Within HSE06 on r²SCAN geometries (VASP), Cu interstitial at the (111) ISF in Ge in Fd-3m (net charge +1, measured from its minimum-energy position in the bulk) (remark: not checked against measurements) is found to have a site energy (0.0 Å from the fault's middle, beside 6 Ge) of -0.117 eV.
Li interstitial at the (111) ISF in SiC in F-43m (q = +1, with respect to the lowest-energy bulk site on the polar fault's low-energy side) was studied in r²SCAN (VASP) (remark: not checked against measurements; uncertain by about 0.01 eV from the potential step across the fault), where its site energy (13.5 Å from the fault's middle towards the anion face, beside 4 C) equals 0.245 eV and its site energy (13.5 Å from the fault's middle towards the cation face, beside 4 Si and 6 C) equals 1.414 eV.
Within PBEsol on rescaled r²SCAN geometries (VASP), Al-site Pd at the (111) ISF in Al in Fm-3m (ΔE = E(site) − E(bulk site)) (remark: not checked against measurements) is found to have a site energy (1.2 Å from the fault's middle, in hexagonal stacking) of 0.061 eV, a site energy (3.5 Å from the fault's middle, in cubic stacking) of 0.082 eV and a site energy (5.8 Å from the fault's middle, in cubic stacking) of -0.047 eV.
Li interstitial at the (111) ISF in GaAs in F-43m (q = +1, with respect to the lowest-energy bulk site on the polar fault's low-energy side) was studied in PBEsol on rescaled r²SCAN geometries (VASP) (remark: not checked against measurements; a relaxation didn't converge; uncertain by about 0.005 eV from the potential step across the fault), where its site energy (1.6 Å from the fault's middle towards the cation face, beside 3 As and 3 Ga) equals -0.056 eV.
In_Si at the (111) extrinsic stacking fault in Si in Fd-3m (net charge -1, measured from its energy on the bulk site) was studied in PBEsol on rescaled r²SCAN geometries (VASP) (remark: not checked against measurements), where its site energy (1.2 Å from the fault's middle, in cubic stacking) equals -0.028 eV, its site energy (2.0 Å from the fault's middle, in hexagonal stacking) equals -0.061 eV and its site energy (4.3 Å from the fault's middle, in hexagonal stacking) equals -0.065 eV.
Within HSE06 on r²SCAN geometries (VASP), Bi_P at the (110) APB in GaP in F-43m (laterally shifted from the ideal geometry, q = 0, referenced to the corresponding bulk site) (remark: not checked against measurements; the reference site may not be converged) is found to have a site energy (1.0 Å from the fault's middle, beside 1 P and 3 Ga) of -0.239 eV and a site energy (2.9 Å from the fault's middle, beside 4 Ga) of 0.114 eV.